| Compound | Space group | System | Method | Volume [Å^3/atom] |
|---|---|---|---|---|
| Rb2Be2Br5Cl | #8 | - | PBEsol | 30.7 |
| MnFeNiGa | #216 | at 10 GPa | LDA | 10.6 |
| VAs | I41md | - | PET-OMAD-S (machine-learned potential) | 14.7 |
| NaLiIn2Se4 | #82 | - | r2SCAN | 28.6 |